First-principles data

compound; space group; theory; calculated Eg (with SOC) [eV]
ordered Hf0.25Zr0.75Ru; Pmmm; r2SCAN meta-GGA; 0.00
ScAuGa; Pnma; r2SCAN meta-GGA; 0.00
Cr4Rh3Pt; Pmma; r2SCAN meta-GGA; 0.00
CaPt5Sn2; Immm; r2SCAN meta-GGA; 0.00